a shorted FeCAP made of (001)-oriented Pca21 Hf0.5Zr0.5O2 and W(110) electrodes (8 cation planes thick, ordered alloy, bcc W strained to fit the film, abrupt single-domain model, polarization counted from cubic fluorite, with Mg in place of all the outermost cations and 1 O removed for each outermost cation at its top interface, polarized toward the top interface, planes counted from the interface that the polarization points away from) was studied in r2SCAN+rVV10 (remark: not checked against measurements; the film became distorted at an interface), where its LDOS at E_F (cation plane 1) equals 0.093 per eV per cation, its LDOS at E_F (cation plane 2) equals 0.0050 per eV per cation, its LDOS at E_F (cation plane 3) equals 0.00024 per eV per cation, its LDOS at E_F (cation plane 4) equals 2.2e-05 per eV per cation, its LDOS at E_F (cation plane 5) equals 5.7e-05 per eV per cation and its LDOS at E_F (cation plane 6) equals 0.00060 per eV per cation.
a single Ag adatom at an A step (with a square microfacet) of Os(0001) was studied in PBEsol (remark: the same calculation in r2SCAN+rVV10 missed its lab check on metal adatoms), where its step-foot adsorption energy, E_ads = E(slab+atom) − E(slab) − E(atom) equals -3.706 eV.
Within r2SCAN on HSE06 geometries, a fluorine substitutional on oxygen adjacent to a titanium substitutional on hafnium (FO–TiHf) in ferroelectric orthorhombic HfO2 (charge -1, spin 1, on the O site with 3 Hf at a mean 2.10 Å, about C1 symmetry, nucleus: O with 3 Hf at 2.10 to 2.16 Å and 1 Ti at 2.19 Å, 2.19 Å from the atom with the most spin) (remark: the electron may be partly the host's own; in a test radical the isotropic part was over 25% off the all-electron value) is found to have an isotropic ¹⁷O HFCC of -0.75 MHz and a ¹⁷O dipolar hyperfine coupling T (A∥ = a_iso + 2T) of -1.18 MHz.
Within HSE06, the hafnium–vacancy pair moving on the aluminum sublattice in cubic AlAs (path: the lowest for long-range travel, charge -2) (remark: not checked against measurements) is found to have a lowest eigenvalue of the saddle-point elastic dipole tensor relative to the orientation-averaged ground state (positive for lattice expansion) of -3.5 eV, an intermediate principal value of the saddle-point elastic dipole tensor relative to the orientation-averaged ground state (positive = expansive) of 2.6 eV and a largest principal value of the saddle-point elastic dipole tensor relative to the orientationally averaged ground-state dipole tensor (positive for lattice expansion) of 6.2 eV.
Within ωB97M-V//ωB97X-D3(BJ), gaseous In(NMe3) (name: (trimethylamine)indium) is found to have a contribution of indium 5p atomic orbitals to the molecular orbital holding the excess electron in the dissociated anion of 99 % and a r.m.s. radius of the captured electron's orbital in the anion after dissociation of 2.7 Å.
Within r2SCAN ΔSCF, a Ga atom (neighbours O at 1.81, 1.85, 1.86 and 1.87 Å; nearest metal In at 3.11 Å) in a-InGaZnO (In:Ga:Zn = 10:1:1) (defect-free quenched configuration #5) (remark: not checked against measurements; a learned potential made the glass) is found to have a Ga 2p BE shift vs. mean Ga BE of the defect-free film of 0.06 eV.
A palladium substitutional on magnesium (PdMg) in Mg1 O1 in Fm-3m (spin state with total moment 1 μB for defect charge +1 and 2 μB for defect charge 0) was studied in HISS (remark: such values missed their lab check), where its vertical emission energy for radiative capture of an electron by the defect in charge state +1 equals 3.49 eV, its E_abs for electron photoemission to the conduction band from q = 0 (vertical) equals 6.74 eV, its vertical photoluminescence energy for hole capture at charge 0 equals 1.07 eV and its vertical optical ionization energy, hole to the valence band, initial charge state +1 equals 4.32 eV.
Within RPBE at r2SCAN's lattice, a carbon substitutional on aluminum adjacent to a carbon substitutional on aluminum (CAl–CAl) in α-Al2O3 in R-3c (C_i-symmetric center with net charge +4) is found to have a 2nd smallest bond length r(C–O) at the defect centre of 1.274 Å and a minimum C-O bond distance at the defect site of 1.274 Å.